## cubic La2NiGa6 [Fm-3m, No. 225]
r²SCAN results
optical reflectivity R at 450 nm: 62 %
optical reflectivity R at 550 nm: 60 %
optical reflectivity R at 633 nm: 58 %
optical reflectivity R at 650 nm: 58 %